First-principles data

Compound & Space group & Functional & Result \\
\hline
C13H16O4S & P21 & r2SCAN+rVV10 & field gradient Vzz (S) -1.69 ×10²¹ V/m²; field gradient's asymmetry (S) 0.25; quadrupole coupling size (S) 2.83 MHz; highest NQR line (S) 1.43 MHz \\
Ti5Ni4Zn & P4/mmm & r²SCAN & field gradient Vzz (Zn) -3.64 ×10²¹ V/m²; field gradient's asymmetry (Zn) 0.00; quadrupole coupling size (Zn) 10.7 MHz; highest NQR line (Zn) 3.22 MHz \\
Co2MnTi3(PO4)6 & P1 & r2SCAN+U & field gradient Vzz (Mn) 2.97 ×10²¹ V/m²; field gradient's asymmetry (Mn) 0.08; quadrupole coupling size (Mn) 23.7 MHz; highest NQR line (Mn) 7.09 MHz \\
BaLa2MnS5 & I4/mcm & r²SCAN & field gradient Vzz (Ba) -3.18 ×10²¹ V/m²; field gradient's asymmetry (Ba) 0.00; quadrupole coupling size (Ba) 18.2 MHz; highest NQR line (Ba) 9.08 MHz; field gradient Vzz (La) -3.86 ×10²¹ V/m²; field gradient's asymmetry (La) 0.13 \\